[r2SCAN+rVV10] CrMgCuTe3 (No. 11): average volume per atom = 24 Å³ per atom
[DFT (r2SCAN)] LiAg2Cl3 (P-3m1): ρ_calc = 4.57 g/cc, decomposition energy (negative if stable) = 15 meV per atom, cohesive energy = 2.96 eV atom⁻¹